DFT results

PBE0-D3(BJ) run on the gas-phase reaction Mo(MeCp)(CO)2(NO) → Mo(MeCp)(CO)(NO) + CO finished: Mo-C distance to the leaving ligand in the reactant = 1.977 Å, total Wiberg-Mayer bond order to the leaving ligand = 1.01, relaxed force constant of the bond that breaks = 275 N/m, Bader charge on the leaving ligand in the reactant = -0.29 e, electronic dissociation energy to unrelaxed fragments = 251 kJ/mol
PBE0-D3(BJ) run on gas-phase reaction Mo(C6H6)(CO)3 → Mo(C6H6)(CO)2 + CO finished: Mo-C distance to the leaving ligand in the reactant = 1.970 Å, total Wiberg-Mayer bond order to the leaving ligand = 1.09, relaxed force constant of the bond that breaks = 279 N/m, Bader charge on the leaving ligand in the reactant = -0.34 e, electronic dissociation energy to unrelaxed fragments = 257 kJ/mol
PBE0-D3(BJ) run on gas-phase reaction MoCpH(CO)3 → MoCpH(CO)2 + CO finished: Mo-C distance to the leaving ligand in the reactant = 1.976 Å, total Wiberg-Mayer bond order to the leaving ligand = 1.03, relaxed force constant of the bond that breaks = 277 N/m, Bader charge on the leaving ligand in the reactant = -0.28 e, electronic dissociation energy to unrelaxed fragments = 256 kJ/mol
PBE0-D3(BJ) run on gas-phase reaction Mo(CO)5(py) → Mo(CO)4(py) + CO, py: pyridine finished: Mo-C distance to the leaving ligand in the reactant = 2.040 Å, total Wiberg-Mayer bond order to the leaving ligand = 0.83, relaxed force constant of the bond that breaks = 204 N/m, Bader charge on the leaving ligand in the reactant = -0.27 e, electronic dissociation energy to unrelaxed fragments = 190 kJ/mol
PBE0-D3(BJ) run on gas-phase reaction Mo(C2Me2)(CO)5 → Mo(C2Me2)(CO)4 + CO, C2Me2: 2-butyne finished: Mo-C distance to the leaving ligand in the reactant = 2.042 Å, total Wiberg-Mayer bond order to the leaving ligand = 0.81, relaxed force constant of the bond that breaks = 203 N/m, Bader charge on the leaving ligand in the reactant = -0.25 e, electronic dissociation energy to unrelaxed fragments = 180 kJ/mol